DFT results

Si<sub>5</sub>GeN<sub>8</sub> (Pm, monoclinic), neutral fluorine interstitial, 28-atom supercell
functional: PBE
remark: doubtful
net μ<sub>spin</sub> per cell: 0.002 Bohr magnetons
maximum site-projected spin moment: 0.000 Bohr magnetons

Mg7Ge7C2N12 (R-3), far pair
functional: PBE
net μ<sub>spin</sub> per cell: 2 Bohr magnetons
maximum site-projected spin moment: 0.411 Bohr magnetons

SnS2, neutral Sn-on-S antisite in a sheet, 36-atom cell
functional: AM05
net μ<sub>spin</sub> per cell: 2 Bohr magnetons
maximum site-projected spin moment: 0.392 Bohr magnetons

Ge<sub>3</sub>Si<sub>3</sub>N<sub>8</sub> (R-3m, rhombohedral), sulfur substituting for nitrogen (next to 3 Ge and 1 Si), 1 in every 16 substituted
functional: revPBE+D3(BJ)
remark: doubtful
net μ<sub>spin</sub> per cell: 0.092 Bohr magnetons
maximum site-projected spin moment: 0.047 Bohr magnetons

Li2ZnVO4 (P-6m2), neutral V vacancy, 32-atom cell
functional: LDA+U
net μ<sub>spin</sub> per cell: 0.001 Bohr magnetons
maximum site-projected spin moment: 0.001 Bohr magnetons

KBa<sub>3</sub>Ru<sub>2</sub>O<sub>9</sub> (P6<sub>3</sub>/mmc, hexagonal), neutral ruthenium vacancy, 30-atom supercell
functional: r2SCAN
remark: doubtful: the moment doesn't fit the electron count, so bands are partly filled on this k-mesh
net μ<sub>spin</sub> per cell: 7.874 Bohr magnetons
maximum site-projected spin moment: 1.175 Bohr magnetons

Ga<sub>3</sub>Al<sub>3</sub>P<sub>5</sub>As (Pmm2, orthorhombic), tin substituting for phosphorus (site 1 of 3), 1 in every 10 substituted
functional: HSE06+D3(BJ)
remark: doubtful
net μ<sub>spin</sub> per cell: 0.500 Bohr magnetons
maximum site-projected spin moment: 0.163 Bohr magnetons

wurtzite SiGe (P63mc), As substituting for Ge, 25% As
functional: PBE0
remark: doubtful
net μ<sub>spin</sub> per cell: 0.375 Bohr magnetons
maximum site-projected spin moment: 0.066 Bohr magnetons